First-principles data

Pb2Sr2S2TeSe (space group Pm, #6) / LC-ωPBE (remark: doubtful: it includes the strain energy of another functional's geometry) / mixing enthalpy with respect to R3m SrPbSSe and R3m SrPbSTe: 12.88 meV atom⁻¹